{"formula": "orthorhombic Sr2GeS4", "sg": "Ama2, orthorhombic", "xc": "r2SCAN+rVV10", "remark": "without LO-TO splitting", "top optical phonon [cm-1]": 397}